Computed values

- Tl2ClI (Amm2): LDA CBM effective mass 0.30 m₀
- Mo2SSe3 (P3m1): rev-vdW-DF2 a-axis lattice constant 3.268 Å, c-axis lattice parameter 12.85 Å, mass density 6.443 g/cm3, avg. NN distance r$_{NN}$ 2.498 Å, shortest Mo nearest-neighbour distance 2.424 Å, d$_{max}$ from Mo to its first coordination shell 2.541 Å